DFT results

Task: estimate the GGA-PBEsol result for randomly placed Nb atoms on Al sites in Nb3Al (space group Pm-3n) (6.2 per 100 lattice sites, or 25% of the Al sites).
Answer: minimum Al–Al nearest-neighbor distance 4.43 angstrom, closest Al···Nb contact 2.86 angstrom and minimum Nb–Nb nearest-neighbor distance 2.56 angstrom